First-principles data

Calculations on the reaction Si-O + HBr → Si-Br + H-O of one molecule with one Si-O bond in organosilicate glass (SiCOH) with one methyl group to each Si (modelled as Si22C22O33H66) (at one 1.63 Å bond picked as typical, with the attacked Si bonded to 3 O and 1 C, and the leaving O to 2 Si at an angle of 148° to the bond) with r2SCAN on r2SCAN+rVV10 geometries (remark: barely checked against measurements; the glass is a bond-switching model; probably about 0.2 eV too low, to judge by coupled cluster on molecules) yield a TS energy (relative to the isolated molecule and bare glass) of 1.50 eV and an energy barrier relative to the most stable pre-reaction complex at the bond of 1.45 eV.
Calculations on the reaction WCl5 → WCl4* + Cl* on amorphous HfO2 with 6.7×10¹⁴ OH/cm² (surface cell area 1.19 nm²) with HSE06-D3(BJ)//r2SCAN+rVV10 (remark: r2SCAN+rVV10 missed its lab check on barriers; a higher saddle may lie on the way; one patch of a glass that a learned potential made; other bonds change too) yield an apparent barrier (transition state vs. separated reactants) of -2.98 eV.
Calculations on the reaction N-H* + HfI4 → N-HfI3* + HI on OH/NH-covered β-Si3N4(0001), with 6.0 OH nm⁻² and 6.0 NH nm⁻² (surface cell area 1.50 nm²) with optB88-vdW//r2SCAN+rVV10 (remark: r2SCAN+rVV10 missed its lab check on barriers; other bonds change too; the saddle may be that of another motion; the slab has a lower form) yield an apparent barrier (transition state vs. separated reactants) of 0.69 eV.
With r2SCAN+rVV10, we obtain for the reaction MoO2(acac)2 → C10H13MoO6* + H* (by C-H scission; MoO2(acac)2 = bis(acetylacetonato)dioxomolybdenum) at a full inhibitor layer of acetic acid (bound by AcOH → C2H3O* + O* + ½ H2; 3.9 per nm²), less one molecule per cell, on pristine Mo(110) (surface cell area 1.54 nm²) (remark: not checked against measurements) an apparent barrier (transition state vs. separated reactants) of -2.59 eV, an activation barrier relative to the adsorbed state of 1.17 eV and a change in transition-state energy due to the inhibitor (inhibited − uninhibited, most favorable site on each) of 3.94 eV.
With r2SCAN+rVV10, we obtain for the reaction Si-O + H2 → Si-H + H-O of one molecule with one Si-O bond in phosphosilicate glass with one P to eight Si (modelled as Si32P4O74) (lowest found in a search over such bonds) (remark: barely checked against measurements; the glass is a bond-switching model; probably about 0.2 eV too low, to judge by coupled cluster on molecules) a TS energy (relative to the isolated molecule and bare glass) of 2.01 eV.
With rev-vdW-DF2 on r2SCAN+rVV10 geometries, we obtain for the reaction Si-N + NH3 → Si-NH2 + H-N of one molecule with one Si-N bond in silicon-rich hydrogenated amorphous silicon nitride (SiN:H) with 13% H (modelled as Si52N56H16) (at one 1.78 Å bond picked for a low transition state, with the attacked Si bonded to 3 N and 1 Si, and the leaving N to 3 Si at angles of 103° and 113° to the bond) (remark: barely checked against measurements; the glass is a bond-switching model; probably about 0.2 eV too low, to judge by coupled cluster on molecules) a TS energy (relative to the isolated molecule and bare glass) of 0.14 eV and an energy barrier relative to the most stable pre-reaction complex at the bond of 1.01 eV.
With HSE06-D3(BJ)//r2SCAN+rVV10, we obtain for the reaction O-H* + Mo(NtBu)2(NMe2)2 → O-Mo(NtBu)(NHtBu)(NMe2)2* (Mo(NtBu)2(NMe2)2 = bis(tert-butylimido)bis(dimethylamido)molybdenum) on amorphous SiO2 with 4.1×10¹⁴ OH/cm² (surface cell area 1.45 nm²) (remark: r2SCAN+rVV10 missed its lab check on barriers; a lower path may exist; one patch of a glass that a learned potential made; the reference surface relaxed to a lower form; the slab has a lower form) an apparent barrier (transition state vs. separated reactants) of -1.30 eV.
With r2SCAN+rVV10, we obtain for the reaction O-H* + Mo(NtBu)2(NMe2)2 → O-Mo(NtBu)2(NMe2)* + HNMe2 (Mo(NtBu)2(NMe2)2 = bis(tert-butylimido)bis(dimethylamido)molybdenum) at a full inhibitor layer of butylphosphonic acid (bound by BuPO3H2 + OH* → PC4H10O3* + H2O; 5.4 per nm²) on amorphous Al2O3 with 7.2×10¹⁴ OH/cm² (surface cell area 1.11 nm²) (remark: not checked against measurements; from a constrained structure, not a true saddle; one patch of a glass that a learned potential made; the reference layer relaxed to a lower form; the slab has a lower form) an apparent barrier (transition state vs. separated reactants) of 17.11 eV and a change in transition-state energy due to the inhibitor (inhibited − uninhibited, most favorable site on each) of 18.30 eV.
With rev-vdW-DF2//r2SCAN+rVV10, we obtain for the reaction HfCl4 → HfCl3* + Cl* at a full inhibitor layer of hexanethiol (bound by HexSH → C6H13S* + ½ H2; 6.1 per nm²) on bare W(110) (1.48 nm² cell) (remark: not checked against measurements; a higher saddle may lie on the way; the inhibitors move aside, over an unknown barrier; the top may be a constrained point on the way into the layer) an apparent barrier (transition state vs. separated reactants) of 1.87 eV and a change in transition-state energy due to the inhibitor (inhibited − uninhibited, most favorable site on each) of 4.49 eV.
With rev-vdW-DF2//r2SCAN+rVV10, we obtain for the reaction Ru(EtCp)2 → C14H17Ru* + H* (by C-H scission; Ru(EtCp)2 = bis(ethylcyclopentadienyl)ruthenium) at a full inhibitor layer of pyridine (bound by pyridine → C5H4N* + ½ H2; 4.7 per nm²) on bare Cu(111) (1.48 nm² cell) (remark: not checked against measurements; the inhibitors move aside, over an unknown barrier) an apparent barrier (transition state vs. separated reactants) of 2.21 eV, an activation barrier relative to the adsorbed state of 2.74 eV, a change in transition-state energy due to the inhibitor (inhibited − uninhibited, most favorable site on each) of 1.87 eV and a reaction energy to the adsorbed products, relative to the separated reactants of 1.80 eV.
Calculations on the reaction N-H* + Si2H6 → N-SiH2(SiH3)* + H2 on amorphous Si2N2O with 1.7 NH2, 3.4 OH and 3.4 NH per nm² (1.18 nm² cell) with ωB97M-V//r2SCAN+rVV10 with a CCSD(T) cluster correction (remark: r2SCAN+rVV10 missed its lab check on barriers; its edge-sharing tetrahedra may be unusually reactive; one patch of a glass that a learned potential made; the slab has a lower form) yield an apparent barrier (transition state vs. separated reactants) of 1.24 eV.
Calculations on the reaction Ru(EtCp)2 → C14H17Ru* + H* (by C-H scission; Ru(EtCp)2 = bis(ethylcyclopentadienyl)ruthenium) at a full inhibitor layer of butanoic acid (bound by nPrCOOH → C4H7O2* + ½ H2; 6.3 per nm²) on pristine Ru(0001) (surface cell area 1.57 nm²) with optB88-vdW//r2SCAN+rVV10 (remark: not checked against measurements; a structure isn't fully relaxed; from a constrained structure, not a true saddle; the inhibitors move aside, over an unknown barrier) yield an apparent barrier (transition state vs. separated reactants) of 3.93 eV, an activation barrier relative to the adsorbed state of 4.67 eV and a change in transition-state energy due to the inhibitor (inhibited − uninhibited, most favorable site on each) of 5.60 eV.
With optB88-vdW//r2SCAN+rVV10, we obtain for the reaction O-H* + Ru(EtCp)2 → O-Ru(EtCp)* + EtCpH (Ru(EtCp)2 = bis(ethylcyclopentadienyl)ruthenium) at a full inhibitor layer of acetic acid (bound by AcOH + OH* → C2H3O2* + H2O; 5.7 per nm²), less one molecule per cell, on wurtzite-type CoO(0001) surface with a bridging OH coverage of 5.7 nm⁻² (model of the native oxide of Co) (surface cell area 1.40 nm²) (remark: not checked against measurements; from a constrained structure, not a true saddle; this method nearly closes the oxide's gap) an apparent barrier (transition state vs. separated reactants) of 2.40 eV, an activation barrier relative to the adsorbed state of 3.40 eV and a change in transition-state energy due to the inhibitor (inhibited − uninhibited, most favorable site on each) of 1.78 eV.
With rev-vdW-DF2//r2SCAN+rVV10, we obtain for the reaction SiMe3(NMe2) → SiC4H12N* + CH3* (SiMe3(NMe2) = (dimethylamino)trimethylsilane) on bare WC(0001), ending in W (surface cell area 0.88 nm²) (remark: r2SCAN+rVV10 missed its lab check on barriers) an apparent barrier (transition state vs. separated reactants) of -0.56 eV.
Calculations on the reaction O-H* + Ru(EtCp)2 → O-Ru(EtCp)* + EtCpH (Ru(EtCp)2 = bis(ethylcyclopentadienyl)ruthenium) at a full inhibitor layer of butanethiol (bound by BuSH + OH* → C4H9S* + H2O; 3.0 per nm²) on hydroxylated m-ZrO2(-111) with 4.5 bridging OH/nm² (surface cell area 1.33 nm²) with optB88-vdW//r2SCAN+rVV10 (remark: not checked against measurements; from a constrained structure, not a true saddle) yield an apparent barrier (transition state vs. separated reactants) of 2.45 eV, an activation barrier relative to the adsorbed state of 3.56 eV and a change in transition-state energy due to the inhibitor (inhibited − uninhibited, most favorable site on each) of 1.92 eV.
With rev-vdW-DF2//r2SCAN+rVV10, we obtain for the reaction O-H* + MoCl5 → O-MoCl4* + HCl at a full inhibitor layer of acetic acid (bound by AcOH + OH* → C2H3O2* + H2O; 4.1 per nm²), less one molecule per cell, on amorphous TiO2 with 4.1×10¹⁴ OH/cm² (surface cell area 1.46 nm²) (remark: not checked against measurements; from a constrained structure, not a true saddle; one patch of a glass that a learned potential made) an apparent barrier (transition state vs. separated reactants) of -0.86 eV, an activation barrier relative to the adsorbed state of 0.17 eV and a change in transition-state energy due to the inhibitor (inhibited − uninhibited, most favorable site on each) of -0.15 eV.
With r2SCAN+rVV10, we obtain for the reaction Si-O + HCl → Si-Cl + H-O of one molecule with one Si-O bond in OSG network (SiCOH) of composition Si32C16O48H32 whose bridging units are 25% CH2 (averaged over 3 representative bonds) (remark: barely checked against measurements; the glass is a bond-switching model; probably about 0.2 eV too low, to judge by coupled cluster on molecules; at some sites the attacked bond doesn't fully break; a higher saddle may lie on the way; at some sites a higher saddle may lie on the way) a TS energy (relative to the isolated molecule and bare glass) of 1.58 eV and an energy barrier relative to the most stable pre-reaction complex at the bond of 1.89 eV.
Calculations on the reaction Ru(EtCp)2 → Ru(EtCp)* + EtCp* (Ru(EtCp)2 = bis(ethylcyclopentadienyl)ruthenium) at a full inhibitor layer of acetic acid (bound by AcOH → C2H3O2* + ½ H2; 6.8 per nm²) on pristine Co(0001) (surface cell area 1.47 nm²) with optB88-vdW//r2SCAN+rVV10 (remark: not checked against measurements; a structure isn't fully relaxed; a surface atom is drawn up, over an unknown barrier; from a constrained structure, not a true saddle) yield an apparent barrier (transition state vs. separated reactants) of 4.33 eV, an activation barrier relative to the adsorbed state of 5.12 eV and a change in transition-state energy due to the inhibitor (inhibited − uninhibited, most favorable site on each) of 4.78 eV.
With optB88-vdW//r2SCAN+rVV10, we obtain for the reaction [C4H9S]* + WF6 → F* + [C4H9S]WF5 at a full inhibitor layer of butanethiol (bound by BuSH → C4H9S* + ½ H2; 5.6 per nm²), less one molecule per cell, on TiN (100), bare (surface cell area 1.78 nm²) (remark: not checked against measurements; an unconfirmed saddle; the reference layer relaxed to a lower form) an apparent barrier (transition state vs. separated reactants) of -0.12 eV and an activation barrier relative to the adsorbed state of 0.56 eV.
With HSE06-D3(BJ)//r2SCAN+rVV10, we obtain for the reaction O-H* + HfCl4 → O-HfCl3* + HCl at a full inhibitor layer of bis(dimethylamino)dimethylsilane (bound by SiMe2(NMe2)2 + H* → SiC4H12N* + C2H7N; 3.1 per nm²) on amorphous Ta2O5 with 4.7 OH per nm² (1.27 nm² cell) (remark: not checked against measurements; an unconfirmed saddle; one patch of a glass that a learned potential made; the slab has a lower form) an apparent barrier (transition state vs. separated reactants) of 0.80 eV, an activation barrier relative to the adsorbed state of 1.33 eV and a change in transition-state energy due to the inhibitor (inhibited − uninhibited, most favorable site on each) of 2.36 eV.
Calculations on the reaction Si-N + CH3OH → Si-OCH3 + H-N of one molecule with one Si-N bond in amorphous hydrogenated silicon carbonitride (a-SiCN:H) containing 39 at.% hydrogen (Si36N22C28H54 model) (for cleavage of one 1.79 Å bond chosen for its low final-state energy, with attack on Si bound to 4 N and the leaving N bridging 3 Si at 112° and 127° to the cleaved bond) with r2SCAN on r2SCAN+rVV10 geometries (remark: barely checked against measurements; the glass is a bond-switching model; probably about 0.2 eV too low, to judge by coupled cluster on molecules) yield a TS energy (relative to the isolated molecule and bare glass) of 3.66 eV and an energy barrier relative to the most stable pre-reaction complex at the bond of 3.87 eV.
Calculations on the reaction Si-H* + MoOCl4 → Si-Cl* + MoHOCl3 on SiC (4H polytype, (0001) surface, one H bound to each top Si) (surface cell area 0.98 nm²) with HSE06-D3(BJ)//r2SCAN+rVV10 with a ωB97M-V cluster correction (remark: r2SCAN+rVV10 missed its lab check on barriers; on the hexagonally stacked one of this polytype's two terraces) yield an apparent barrier (transition state vs. separated reactants) of 1.23 eV.
With r2SCAN+rVV10, we obtain for the reaction Si-N + HCl → Si-Cl + H-N of one molecule with one Si-N bond in amorphous SiOCN with 11 at.% H (Si40O40N18C10H14 model) (averaged over 3 representative bonds) (remark: barely checked against measurements; the glass is a bond-switching model; probably about 0.2 eV too low, to judge by coupled cluster on molecules; many such bonds gave no path; at some sites the attacked bond doesn't fully break) a TS energy (relative to the isolated molecule and bare glass) of 1.41 eV and an energy barrier relative to the most stable pre-reaction complex at the bond of 1.44 eV.